Calculated properties

Calculations on WSO6 (space group R-3) with PET-MAD-S 1.6 (machine-learned potential) (remark: doubtful: the cell and its end members may not have kept one structure) yield an E_mix (ref. WO₃ and SO₃, both R3̄c) of -82.95 meV/atom.